Computed values

r²SCAN+rVV10 predicts that B2 ErMg(100) on top of monoclinic La₂Si₂O₇(011) has a shortest nearest-neighbor distance across the interface of 2.19 Å and an interfacial dipole energy of 3.15 eV. r²SCAN+rVV10 gives bcc Na(111) on top of hexagonal NiSb(0001), fit 4 a shortest nearest-neighbor distance across the interface of 3.05 Å. r²SCAN+rVV10 gives hexagonal C(0001) on top of cubic Rb₂S(110), fit 3 a shortest nearest-neighbor distance across the interface of 3.38 Å and an interfacial dipole energy of 0.948 eV. r²SCAN+rVV10 predicts that tetragonal FePt(101) on top of rutile CoF₂(101) has a shortest nearest-neighbor distance across the interface of 1.97 Å and an interfacial dipole energy of -0.626 eV. r²SCAN+rVV10 predicts that CaCu5-type ThIr₅(0001) on top of orthorhombic GeF₂(101) has a shortest nearest-neighbor distance across the interface of 2.35 Å and an interfacial dipole energy of 0.155 eV. r²SCAN+rVV10 gives fcc Cu(100) on top of monoclinic La₂Si₂O₇(001) a shortest nearest-neighbor distance across the interface of 2.00 Å and an interfacial dipole energy of 0.874 eV. r²SCAN+rVV10 predicts that Pmmn CuTe(001) on I41/amd BaCu2O2(112) has a shortest nearest-neighbor distance across the interface of 2.62 Å and an interfacial dipole energy of 0.0920 eV. r²SCAN+rVV10 predicts that bcc Nb(110) on top of cubic C(110) has a shortest nearest-neighbor distance across the interface of 2.06 Å. r²SCAN+rVV10 predicts that bcc K(111) on top of cubic Cs₂GeF₆(111), fit 2 has a shortest nearest-neighbor distance across the interface of 2.64 Å and an interfacial dipole energy of 1.32 eV. r²SCAN+rVV10 gives rhombohedral MoB₂(011̄2) on top of scheelite-type HfGeO₄(112) a shortest nearest-neighbor distance across the interface of 1.45 Å and an interfacial dipole energy of -0.460 eV. r²SCAN+rVV10 gives hexagonal TiB₂(101̄2) on top of orthorhombic PtO₂(110) a shortest nearest-neighbor distance across the interface of 1.95 Å and an interfacial dipole energy of -3.98 eV. r²SCAN+rVV10 predicts that hexagonal Mg(0001) on top of cubic Li₂Se(111) has a shortest nearest-neighbor distance across the interface of 2.89 Å and an interfacial dipole energy of 0.913 eV. r²SCAN+rVV10 predicts that rock-salt HoS(100) on top of orthorhombic SrBi₂Ta₂O₉(100) has a shortest nearest-neighbor distance across the interface of 2.14 Å and an interfacial dipole energy of -3.73 eV. r²SCAN+rVV10 gives AuCu3-type TmIn₃(111) on top of hexagonal BN(0001) a shortest nearest-neighbor distance across the interface of 3.66 Å and an interfacial dipole energy of 0.598 eV. r²SCAN+rVV10 gives orthorhombic MoO₃(100) on top of cubic InP(100) a shortest nearest-neighbor distance across the interface of 1.63 Å. r²SCAN+rVV10 gives hexagonal WN(101̄2) on top of orthorhombic Gd₃GaO₆(110) a shortest nearest-neighbor distance across the interface of 1.86 Å and an interfacial dipole energy of 1.60 eV. r²SCAN+rVV10 predicts that bcc Cr(111) on top of rhombohedral Bi₂Te₂S(0001) has a shortest nearest-neighbor distance across the interface of 2.72 Å and an interfacial dipole energy of -0.804 eV. r²SCAN+rVV10 gives P63/mmc Tl(0001) on Ia-3 Lu2O3(110) a shortest nearest-neighbor distance across the interface of 2.47 Å and an interfacial dipole energy of 0.991 eV. r²SCAN+rVV10 predicts that P4/mmm NbIr(100) on I-42d ZnSnP2(110) has a shortest nearest-neighbor distance across the interface of 2.26 Å and an interfacial dipole energy of -0.272 eV. r²SCAN+rVV10 predicts that P-AuBr(001) on top of cubic Si(100), fit 3 has a shortest nearest-neighbor distance across the interface of 2.26 Å and an interfacial dipole energy of 0.461 eV. r²SCAN+rVV10 gives cubic CoSi(100) on top of sillenite Bi₁₂SiO₂₀(100) a shortest nearest-neighbor distance across the interface of 1.67 Å and an interfacial dipole energy of 0.495 eV. r²SCAN+rVV10 gives trigonal Ag₂F(011̄1) on top of defect chalcopyrite ZnIn₂Te₄(001), fit 2 a shortest nearest-neighbor distance across the interface of 2.11 Å and an interfacial dipole energy of 0.0954 eV. r²SCAN+rVV10 gives body-centered tetragonal In(001) on top of hexagonal AlN(112̄0) a shortest nearest-neighbor distance across the interface of 2.28 Å and an interfacial dipole energy of 0.354 eV. r²SCAN+rVV10 gives cubic ThN(111) on top of monoclinic Nb₂O₅(001) a shortest nearest-neighbor distance across the interface of 2.26 Å and an interfacial dipole energy of -1.39 eV.